Simulation summary

When an O dangling bond (backed by one Si) with added OH near the interface of SiO2 on Si(001) (4.0 Å into the amorphous SiO2 from interface 1) is calculated with HSE06 hybrid DFT (remark: one site in one model; shallow levels aren't counted; a lower structure may be missing), the stable charge across the gap of Si is 0.00 e.